Relaxed structures from a DFT study of N on C's site at the intrinsic stacking fault on (111) in C (Fd-3m)

They can include metastable forms and reference structures, such as a clean host or a free molecule. Learned potentials proposed many of the starting structures, and made any amorphous part.

A guest at one site (C263N, net moment 1 μB), relaxed in r2SCAN:
264
Lattice="7.5515 -4.3599 0 0 8.7197 0 0 0 22.6649" pbc="T T T"
C 7.549 -4.358 1.514
C 3.774 -2.178 1.514
C 6.291 -2.178 1.514
C 2.515 0.002 1.513
C 5.032 0.002 1.514
C 7.55 0.002 1.514
C 1.257 2.182 1.514
C 3.774 2.181 1.514
C 6.291 2.181 1.514
C 2.515 4.361 1.514
C 5.032 4.361 1.514
C 1.257 6.541 1.514
C 5.032 -2.905 2.028
C 7.549 -2.905 2.028
C 1.256 -0.725 2.028
C 3.772 -0.724 2.027
C 6.291 -0.725 2.028
C 2.514 1.455 2.028
C 5.032 1.455 2.028
C 7.549 1.455 2.028
C 1.256 3.635 2.028
C 3.773 3.635 2.028
C 6.29 3.635 2.028
C 2.515 5.815 2.028
C 5.03 -2.904 3.569
C 7.548 -2.904 3.57
C 1.254 -0.724 3.57
C 3.77 -0.723 3.567
C 6.289 -0.723 3.569
C 2.513 1.456 3.57
C 5.03 1.456 3.57
C 7.548 1.457 3.57
C 1.255 3.636 3.571
C 3.771 3.635 3.57
C 6.289 3.636 3.571
C 2.513 5.816 3.57
C 6.288 -3.631 4.084
C 2.512 -1.45 4.083
C 5.027 -1.449 4.079
C 7.548 -1.45 4.084
C 1.254 0.73 4.085
C 3.77 0.73 4.083
C 6.289 0.73 4.083
C 2.512 2.909 4.085
C 5.029 2.909 4.085
C 7.547 2.91 4.085
C 1.255 5.091 4.085
C 3.771 5.089 4.083
C 6.286 -3.629 5.625
C 2.511 -1.449 5.625
C 5.024 -1.447 5.616
C 7.544 -1.449 5.625
C 1.253 0.73 5.628
C 3.769 0.731 5.625
C 6.288 0.731 5.624
C 2.51 2.909 5.628
C 5.028 2.909 5.628
C 7.546 2.912 5.628
C 1.254 5.092 5.628
C 3.769 5.089 5.624
C 7.547 -4.354 6.144
C 6.277 -2.17 6.126
C 2.511 0.004 6.141
C 5.027 0.006 6.136
C 7.547 0.005 6.139
C 1.252 2.182 6.144
C 3.767 2.181 6.144
C 6.288 2.184 6.14
C 2.511 4.362 6.14
C 5.028 4.362 6.139
C 1.254 6.548 6.144
C 3.768 6.544 6.136
C 7.544 -4.348 7.691
C 6.271 -2.167 7.653
C 2.514 0.002 7.684
C 5.029 0.007 7.676
C 7.547 0.006 7.68
C 1.245 2.181 7.691
C 3.767 2.179 7.69
C 6.29 2.186 7.68
C 2.511 4.36 7.68
C 5.027 4.361 7.68
C 1.255 6.548 7.69
C 3.767 6.541 7.676
C 7.517 -2.886 8.186
C 1.261 -0.708 8.211
C 3.775 -0.726 8.194
C 6.283 -0.715 8.187
C 2.502 1.443 8.211
C 5.033 1.459 8.195
C 7.55 1.461 8.196
C 1.253 3.633 8.195
C 3.769 3.631 8.196
C 6.291 3.638 8.195
C 2.512 5.812 8.195
C 5.02 5.816 8.187
C 7.348 -2.789 9.651
C 3.787 -0.733 9.734
C 6.282 -0.697 9.731
C 5.051 1.462 9.734
C 1.25 3.623 9.732
C 3.772 3.622 9.735
C 6.298 3.647 9.732
C 0.008 5.823 9.735
C 2.518 5.795 9.734
C 5.003 5.808 9.731
C 1.306 -0.736 9.764
C 2.549 1.417 9.764
C 6.268 -3.617 10.236
C 7.525 -1.439 10.236
C 5.032 -1.452 10.25
N 1.47 0.605 10.35
C 3.814 0.726 10.255
C 6.297 0.746 10.251
C 2.507 2.885 10.261
C 5.04 2.91 10.251
C 1.259 5.081 10.251
C 3.762 5.074 10.251
C 2.538 7.234 10.255
C 0.014 7.286 10.261
C 6.301 -3.632 11.801
C 5.041 -1.457 11.814
C 1.313 0.696 11.81
C 3.798 0.722 11.819
C 6.303 0.727 11.815
C 0.004 2.9 11.801
C 2.522 2.899 11.818
C 5.043 2.904 11.814
C 1.265 5.081 11.814
C 3.781 5.078 11.815
C 2.532 7.25 11.819
C 0.009 7.266 11.818
C 5.043 -2.91 12.333
C 3.788 -0.733 12.339
C 6.301 -0.732 12.333
C 0.015 1.445 12.304
C 2.541 1.446 12.345
C 5.049 1.45 12.34
C 1.263 3.626 12.332
C 3.784 3.628 12.337
C 6.301 3.634 12.332
C 0.009 5.81 12.337
C 2.527 5.803 12.34
C 1.277 7.976 12.345
C 5.043 -2.911 13.897
C 1.27 -0.734 13.903
C 3.786 -0.732 13.902
C 6.301 -0.732 13.897
C 0.013 1.446 13.885
C 2.529 1.448 13.903
C 5.045 1.45 13.902
C 1.265 3.628 13.897
C 3.784 3.628 13.9
C 6.301 3.631 13.897
C 0.009 5.809 13.9
C 2.526 5.806 13.902
C 6.303 -3.637 14.411
C 2.527 -1.46 14.42
C 5.043 -1.458 14.417
C 1.268 0.721 14.414
C 3.786 0.722 14.42
C 6.302 0.722 14.418
C 0.009 2.9 14.411
C 2.525 2.902 14.417
C 5.043 2.903 14.417
C 1.266 5.081 14.417
C 3.785 5.082 14.418
C 0.008 7.262 14.417
C 6.301 -3.636 15.954
C 2.525 -1.458 15.958
C 5.042 -1.457 15.957
C 1.265 0.723 15.956
C 3.784 0.723 15.958
C 6.3 0.723 15.957
C 0.007 2.901 15.954
C 2.524 2.903 15.957
C 5.042 2.904 15.957
C 1.265 5.082 15.957
C 3.783 5.083 15.957
C 0.007 7.263 15.957
C 3.783 -2.184 16.472
C 6.3 -2.184 16.47
C 0.007 -0.003 16.47
C 2.524 -0.003 16.471
C 5.041 -0.004 16.472
C 1.265 2.176 16.47
C 3.782 2.177 16.471
C 6.299 2.177 16.471
C 0.007 4.355 16.47
C 2.524 4.356 16.471
C 5.042 4.357 16.47
C 1.265 6.536 16.471
C 3.781 -2.182 18.013
C 6.298 -2.183 18.012
C 0.005 -0.002 18.012
C 2.522 -0.002 18.012
C 5.039 -0.003 18.013
C 1.263 2.177 18.012
C 3.781 2.178 18.012
C 6.298 2.178 18.012
C 0.005 4.357 18.012
C 2.522 4.357 18.012
C 5.04 4.358 18.012
C 1.263 6.537 18.012
C 5.039 -2.909 18.526
C 1.263 -0.729 18.526
C 3.78 -0.729 18.526
C 6.297 -0.729 18.526
C 0.004 1.451 18.526
C 2.521 1.451 18.526
C 5.039 1.451 18.526
C 1.263 3.631 18.526
C 3.78 3.631 18.526
C 6.297 3.631 18.526
C 0.004 5.811 18.526
C 2.521 5.811 18.526
C 5.037 -2.908 20.068
C 1.261 -0.728 20.068
C 3.778 -0.728 20.068
C 6.296 -0.728 20.068
C 0.003 1.452 20.068
C 2.52 1.452 20.068
C 5.037 1.452 20.068
C 1.261 3.632 20.068
C 3.778 3.632 20.068
C 6.296 3.632 20.068
C 0.003 5.812 20.068
C 2.52 5.812 20.068
C 6.295 -3.634 20.582
C 2.519 -1.454 20.582
C 5.036 -1.454 20.582
C 1.261 0.726 20.582
C 3.778 0.726 20.582
C 6.295 0.726 20.582
C 0.002 2.906 20.582
C 2.519 2.906 20.582
C 5.036 2.906 20.582
C 1.261 5.086 20.582
C 3.778 5.086 20.582
C 0.002 7.266 20.582
C 6.293 -3.633 22.124
C 2.517 -1.453 22.123
C 5.035 -1.453 22.123
C 1.259 0.727 22.123
C 3.776 0.727 22.123
C 6.293 0.727 22.123
C 0 2.907 22.124
C 2.517 2.907 22.123
C 5.035 2.907 22.123
C 1.259 5.087 22.123
C 3.776 5.087 22.123
C 0 7.267 22.123
C 3.775 -2.179 22.637
C 6.293 -2.179 22.637
C 0 0 22.637
C 2.517 0.001 22.637
C 5.034 0.001 22.637
C 1.258 2.181 22.637
C 3.775 2.18 22.637
C 6.293 2.18 22.637
C 0 4.36 22.637
C 2.517 4.36 22.637
C 5.034 4.36 22.637
C 1.258 6.54 22.637

A guest at one site (C263N, net moment 1 μB), relaxed in r2SCAN:
264
Lattice="7.5515 -4.3599 0 0 8.7197 0 0 0 22.6649" pbc="T T T"
C 3.78 -2.177 1.515
C 6.297 -2.177 1.515
C 0.004 0.003 1.514
C 2.521 0.003 1.514
C 5.038 0.003 1.515
C 1.263 2.183 1.514
C 3.78 2.183 1.514
C 6.297 2.183 1.514
C 0.004 4.363 1.515
C 2.521 4.363 1.515
C 5.038 4.363 1.514
C 1.263 6.543 1.515
C 5.039 -2.903 2.028
C 1.263 -0.723 2.029
C 3.78 -0.723 2.029
C 6.298 -0.724 2.029
C 0.005 1.457 2.029
C 2.522 1.457 2.028
C 5.039 1.456 2.028
C 1.263 3.637 2.029
C 3.78 3.637 2.028
C 6.298 3.637 2.027
C 0.005 5.817 2.028
C 2.521 5.817 2.029
C 5.04 -2.902 3.57
C 1.265 -0.722 3.571
C 3.782 -0.722 3.57
C 6.3 -0.723 3.571
C 0.007 1.458 3.571
C 2.523 1.458 3.57
C 5.041 1.457 3.569
C 1.265 3.637 3.57
C 3.782 3.638 3.569
C 6.3 3.638 3.568
C 0.006 5.818 3.57
C 2.523 5.818 3.571
C 6.3 -3.628 4.083
C 2.523 -1.447 4.086
C 5.041 -1.449 4.084
C 1.265 0.731 4.086
C 3.782 0.731 4.084
C 6.3 0.73 4.083
C 0.008 2.91 4.086
C 2.523 2.911 4.084
C 5.043 2.912 4.08
C 1.265 5.091 4.084
C 3.782 5.092 4.083
C 0.007 7.271 4.083
C 6.301 -3.627 5.625
C 2.524 -1.445 5.63
C 5.042 -1.449 5.626
C 1.267 0.732 5.63
C 3.785 0.733 5.625
C 6.301 0.731 5.624
C 0.01 2.91 5.63
C 2.527 2.912 5.625
C 5.046 2.914 5.618
C 1.266 5.092 5.626
C 3.783 5.093 5.624
C 0.008 7.272 5.625
C 3.782 -2.173 6.139
C 6.302 -2.176 6.142
C 0.007 0.005 6.142
C 2.524 0.012 6.148
C 5.042 0.004 6.138
C 1.272 2.181 6.148
C 3.792 2.19 6.128
C 6.303 2.185 6.136
C 0.008 4.363 6.139
C 2.524 4.366 6.138
C 5.043 4.367 6.136
C 1.265 6.547 6.142
C 3.78 -2.174 7.679
C 6.302 -2.177 7.684
C 0.006 0.004 7.684
C 2.526 0.012 7.7
C 5.043 0.004 7.678
C 1.273 2.183 7.7
C 3.802 2.196 7.658
C 6.304 2.184 7.676
C 0.007 4.362 7.679
C 2.524 4.367 7.678
C 5.043 4.369 7.676
C 1.264 6.547 7.684
C 5.037 -2.899 8.194
C 1.259 -0.717 8.208
C 3.78 -0.72 8.194
C 6.299 -0.726 8.195
C 0.008 1.45 8.208
C 2.566 1.482 8.197
C 5.052 1.459 8.186
C 1.265 3.635 8.194
C 3.788 3.647 8.186
C 6.297 3.637 8.194
C 0.007 5.813 8.194
C 2.52 5.82 8.195
C 3.763 -0.708 9.728
C 6.295 -0.731 9.734
C 7.549 1.432 9.734
C 5.064 1.455 9.728
N 2.694 1.556 9.662
C 1.268 3.614 9.728
C 6.287 3.631 9.734
C 3.792 3.659 9.728
C 2.513 5.818 9.734
C 5.014 5.823 9.734
C 7.521 -2.925 9.751
C 1.227 7.978 9.751
C 6.302 0.715 10.25
C 3.801 0.761 10.225
C 2.558 2.913 10.225
C 5.041 2.911 10.249
C 3.77 5.101 10.25
C 2.504 -1.443 10.256
C 5.027 -1.443 10.252
C 0.001 2.891 10.256
C 7.537 2.873 10.253
C 1.263 5.076 10.252
C 6.256 5.092 10.253
C 1.028 0.595 10.356
C 5.026 -1.453 11.814
C 7.546 -1.46 11.816
C 1.213 0.701 11.819
C 3.764 0.734 11.798
C 6.288 0.72 11.814
C 2.517 2.893 11.798
C 5.032 2.906 11.813
C 7.542 2.892 11.818
C 1.254 5.081 11.814
C 3.767 5.087 11.814
C 6.275 5.087 11.818
C 2.508 7.266 11.816
C 3.767 -0.724 12.327
C 6.286 -0.73 12.336
C 2.504 1.447 12.315
C 7.543 1.445 12.339
C 5.027 1.453 12.33
C 1.255 3.626 12.327
C 3.771 3.629 12.33
C 6.286 3.63 12.338
C 2.511 5.81 12.336
C 5.022 5.812 12.339
C 7.532 -2.91 12.352
C 1.245 7.979 12.352
C 7.54 -2.908 13.905
C 3.769 -0.726 13.895
C 6.287 -0.729 13.899
C 2.51 1.45 13.89
C 7.545 1.448 13.901
C 5.027 1.451 13.896
C 1.255 3.628 13.895
C 3.769 3.63 13.896
C 6.286 3.63 13.901
C 2.511 5.81 13.899
C 5.026 5.812 13.901
C 1.251 7.985 13.905
C 5.027 -1.454 14.416
C 7.546 -1.456 14.418
C 1.251 0.723 14.416
C 3.769 0.725 14.412
C 6.286 0.723 14.417
C 2.512 2.902 14.412
C 5.028 2.904 14.416
C 7.544 2.902 14.421
C 1.253 5.082 14.416
C 3.769 5.084 14.417
C 6.284 5.084 14.421
C 2.512 7.264 14.418
C 5.029 -1.454 15.957
C 7.547 -1.454 15.957
C 1.254 0.725 15.956
C 3.77 0.726 15.955
C 6.288 0.725 15.957
C 2.513 2.904 15.955
C 5.029 2.904 15.957
C 7.546 2.904 15.959
C 1.254 5.084 15.957
C 3.771 5.084 15.957
C 6.287 5.084 15.959
C 2.514 7.264 15.957
C 6.288 -2.181 16.471
C 2.513 -0.001 16.471
C 5.029 -0.001 16.47
C 7.547 -0.001 16.471
C 1.255 2.178 16.471
C 3.771 2.178 16.47
C 6.288 2.178 16.472
C 2.513 4.358 16.47
C 5.03 4.358 16.472
C 7.547 4.358 16.471
C 1.255 6.538 16.471
C 3.772 6.538 16.471
C 6.29 -2.18 18.012
C 2.515 0 18.012
C 5.031 0 18.012
C 7.549 0 18.013
C 1.256 2.179 18.012
C 3.773 2.179 18.012
C 6.29 2.179 18.013
C 2.515 4.359 18.012
C 5.031 4.359 18.013
C 7.549 4.359 18.013
C 1.256 6.539 18.012
C 3.773 6.539 18.013
C 7.55 -2.907 18.526
C 3.774 -0.727 18.526
C 6.291 -0.727 18.526
C 2.515 1.453 18.526
C 5.032 1.453 18.527
C 7.549 1.453 18.527
C 1.257 3.633 18.526
C 3.774 3.633 18.527
C 6.291 3.633 18.527
C 2.515 5.813 18.526
C 5.032 5.813 18.527
C 1.257 7.993 18.526
C 5.034 -2.906 20.068
C 1.258 -0.726 20.068
C 3.775 -0.726 20.068
C 6.292 -0.726 20.068
C 0 1.454 20.068
C 2.517 1.454 20.068
C 5.034 1.454 20.068
C 1.258 3.634 20.068
C 3.775 3.634 20.068
C 6.293 3.634 20.068
C 0 5.814 20.068
C 2.517 5.814 20.068
C 6.293 -3.632 20.582
C 2.517 -1.452 20.582
C 5.034 -1.452 20.582
C 1.259 0.728 20.582
C 3.776 0.728 20.582
C 6.293 0.728 20.582
C 0 2.908 20.582
C 2.517 2.908 20.582
C 5.034 2.907 20.582
C 1.259 5.087 20.582
C 3.776 5.087 20.582
C 0 7.267 20.582
C 6.295 -3.631 22.124
C 2.519 -1.451 22.124
C 5.036 -1.451 22.124
C 1.261 0.729 22.123
C 3.778 0.728 22.124
C 6.295 0.728 22.124
C 0.002 2.908 22.124
C 2.519 2.909 22.124
C 5.036 2.908 22.124
C 1.26 5.088 22.124
C 3.777 5.088 22.124
C 0.002 7.268 22.124
C 3.778 -2.178 22.638
C 6.295 -2.178 22.638
C 0.003 0.002 22.637
C 2.52 0.002 22.638
C 5.037 0.002 22.638
C 1.261 2.182 22.638
C 3.778 2.182 22.638
C 6.295 2.182 22.637
C 0.002 4.362 22.638
C 2.519 4.362 22.638
C 5.037 4.362 22.637
C 1.261 6.542 22.638

A guest at one site (C263N, net moment 1 μB), relaxed in r2SCAN:
264
Lattice="7.5515 -4.3599 0 0 8.7197 0 0 0 22.6649" pbc="T T T"
C 3.775 -2.18 1.509
C 6.292 -2.179 1.509
C 0 0.001 1.508
C 2.517 0 1.509
C 5.033 0.001 1.508
C 7.55 0.001 1.509
C 1.258 2.181 1.509
C 3.776 2.181 1.509
C 6.293 2.181 1.509
C 2.517 4.36 1.508
C 5.034 4.361 1.509
C 1.258 6.539 1.509
C 5.034 -2.906 2.023
C 7.55 -2.906 2.021
C 3.775 -0.727 2.021
C 6.29 -0.725 2.021
C 2.517 1.454 2.022
C 5.035 1.454 2.021
C 1.257 3.634 2.021
C 3.776 3.634 2.021
C 6.294 3.635 2.021
C -0.001 5.814 2.023
C 2.517 5.812 2.021
C 1.258 7.993 2.021
C 5.034 -2.906 3.564
C 7.549 -2.905 3.56
C 3.776 -0.728 3.56
C 6.29 -0.725 3.559
C 2.517 1.454 3.561
C 5.036 1.455 3.56
C 1.256 3.635 3.56
C 3.777 3.635 3.56
C 6.295 3.635 3.559
C -0.001 5.814 3.564
C 2.517 5.811 3.559
C 1.258 7.991 3.56
C 6.292 -3.632 4.076
C 5.033 -1.453 4.076
C 7.545 -1.449 4.069
C 1.256 0.726 4.071
C 3.778 0.726 4.071
C 6.292 0.728 4.076
C 2.517 2.91 4.071
C 5.04 2.91 4.069
C 1.258 5.087 4.076
C 3.776 5.087 4.076
C 0 7.267 4.076
C 2.517 7.26 4.069
C 6.292 -3.632 5.62
C 5.033 -1.453 5.62
C 7.543 -1.448 5.603
C 1.254 0.725 5.605
C 3.779 0.725 5.605
C 6.292 0.728 5.62
C 2.517 2.912 5.605
C 5.041 2.912 5.603
C 1.257 5.087 5.62
C 3.776 5.087 5.62
C 0 7.267 5.62
C 2.517 7.258 5.603
C 7.551 -4.359 6.131
C 3.775 -2.18 6.132
C 6.292 -2.179 6.132
C 2.517 -0.019 6.102
C 5.034 0 6.131
C 7.55 0 6.132
C 1.241 2.19 6.102
C 3.792 2.19 6.102
C 6.292 2.181 6.132
C 2.517 4.361 6.131
C 5.034 4.36 6.132
C 1.258 6.54 6.132
C 2.517 0.004 7.636
C 1.261 2.178 7.636
C 3.772 2.178 7.636
C 3.774 -2.176 7.679
C 6.296 -2.18 7.679
C 0.002 0.002 7.678
C 5.031 0.002 7.678
C 6.288 2.18 7.679
C 0.002 4.357 7.679
C 2.517 4.358 7.678
C 5.031 4.357 7.679
C 1.259 6.544 7.679
C 2.517 1.454 7.922
C 5.034 -2.906 8.192
C 1.264 -0.715 8.189
C 3.769 -0.715 8.189
C 6.292 -0.726 8.193
C 0.012 1.453 8.189
C 5.021 1.453 8.189
C 1.265 3.623 8.189
C 3.768 3.623 8.189
C 6.293 3.634 8.193
C -0.001 5.814 8.192
C 2.517 5.813 8.193
C 5.034 -2.906 9.735
C 1.275 -0.712 9.737
C 3.758 -0.712 9.737
C 6.289 -0.724 9.736
C 0.02 1.461 9.737
C 5.013 1.461 9.737
C 1.262 3.612 9.737
C 3.771 3.612 9.737
C 6.295 3.636 9.736
C -0.001 5.814 9.735
C 2.517 5.81 9.736
N 2.517 1.454 9.943
C 6.302 -3.631 10.256
C 2.517 -1.453 10.258
C 5.027 -1.445 10.256
C 1.28 0.74 10.302
C 3.753 0.74 10.302
C 6.282 0.729 10.256
C -0.001 2.907 10.258
C 2.517 2.882 10.302
C 5.034 2.907 10.258
C 1.261 5.077 10.256
C 3.772 5.077 10.256
C 0.006 7.275 10.256
C 6.293 -3.633 11.824
C 2.517 -1.452 11.827
C 5.033 -1.453 11.824
C 6.292 0.727 11.824
C 0 2.907 11.827
C 5.033 2.907 11.827
C 1.258 5.087 11.824
C 3.775 5.087 11.824
C 0 7.267 11.824
C 1.248 0.722 11.854
C 3.785 0.722 11.854
C 2.517 2.918 11.854
C 5.034 -2.906 12.343
C 6.293 -0.726 12.345
C 6.292 3.634 12.345
C -0.001 5.814 12.343
C 2.517 5.814 12.345
C 7.546 -2.906 12.356
C 3.777 -0.73 12.356
C 2.517 1.454 12.371
C 5.038 1.454 12.356
C 1.256 3.638 12.356
C 3.777 3.638 12.356
C 1.256 7.99 12.356
C 5.034 -2.906 13.909
C 7.548 -2.905 13.916
C 3.775 -0.729 13.916
C 6.292 -0.726 13.91
C 2.517 1.454 13.922
C 5.036 1.455 13.916
C 1.255 3.635 13.916
C 3.778 3.635 13.916
C 6.293 3.634 13.91
C -0.001 5.814 13.909
C 2.517 5.813 13.91
C 1.258 7.991 13.916
C 6.291 -3.633 14.429
C 5.034 -1.454 14.429
C 7.549 -1.452 14.431
C 1.257 0.726 14.434
C 3.777 0.726 14.434
C 6.293 0.727 14.429
C 2.517 2.909 14.434
C 5.035 2.908 14.431
C 7.55 2.906 14.429
C 1.257 5.088 14.429
C 3.776 5.088 14.429
C 2.517 7.265 14.431
C 6.292 -3.633 15.967
C 2.517 -1.454 15.968
C 5.034 -1.453 15.967
C 7.55 -1.452 15.968
C 1.257 0.727 15.969
C 3.776 0.727 15.969
C 6.293 0.727 15.967
C 2.517 2.908 15.969
C 5.035 2.908 15.968
C 7.55 2.906 15.967
C 1.258 5.088 15.967
C 3.775 5.088 15.967
C 7.55 -4.36 16.481
C 3.775 -2.179 16.481
C 6.292 -2.18 16.481
C 2.517 0 16.481
C 5.034 0 16.481
C 1.258 2.181 16.481
C 3.776 2.181 16.481
C 6.292 2.18 16.481
C -0.001 4.361 16.481
C 2.517 4.361 16.481
C 5.034 4.361 16.481
C 1.258 6.54 16.481
C 7.55 -4.36 18.019
C 3.775 -2.179 18.019
C 6.292 -2.18 18.019
C 2.517 0 18.019
C 5.034 0 18.019
C 1.258 2.181 18.019
C 3.775 2.181 18.019
C 6.292 2.18 18.019
C 0 4.36 18.019
C 2.517 4.361 18.019
C 5.034 4.36 18.019
C 1.258 6.54 18.019
C 5.034 -2.906 18.532
C 1.258 -0.726 18.532
C 3.775 -0.726 18.532
C 6.292 -0.726 18.532
C -0.001 1.454 18.532
C 2.517 1.454 18.532
C 5.034 1.454 18.532
C 1.258 3.634 18.532
C 3.775 3.634 18.532
C 6.292 3.634 18.532
C -0.001 5.814 18.532
C 2.517 5.814 18.532
C 5.034 -2.906 20.071
C 1.258 -0.726 20.071
C 3.775 -0.726 20.071
C 6.292 -0.726 20.071
C -0.001 1.454 20.071
C 2.517 1.454 20.071
C 5.034 1.454 20.071
C 1.258 3.634 20.071
C 3.775 3.634 20.071
C 6.292 3.634 20.071
C -0.001 5.814 20.071
C 2.517 5.814 20.071
C 6.292 -3.633 20.583
C 2.517 -1.453 20.584
C 5.034 -1.453 20.583
C 1.258 0.727 20.583
C 3.775 0.727 20.583
C 6.292 0.727 20.583
C -0.001 2.907 20.584
C 2.517 2.907 20.583
C 5.034 2.907 20.584
C 1.258 5.087 20.583
C 3.775 5.087 20.583
C -0.001 7.267 20.583
C 6.292 -3.633 22.122
C 2.517 -1.453 22.122
C 5.034 -1.453 22.122
C 7.551 -1.453 22.122
C 1.258 0.727 22.122
C 3.775 0.727 22.122
C 6.292 0.727 22.122
C 2.517 2.907 22.122
C 5.034 2.907 22.122
C 1.258 5.087 22.122
C 3.775 5.087 22.122
C 0 7.267 22.122
C 3.775 -2.18 22.635
C 6.292 -2.179 22.635
C 0 0.001 22.634
C 2.517 0 22.635
C 5.033 0.001 22.634
C 7.551 0.001 22.635
C 1.258 2.18 22.635
C 3.775 2.18 22.635
C 6.293 2.181 22.635
C 2.517 4.36 22.634
C 5.034 4.361 22.635
C 1.258 6.54 22.635
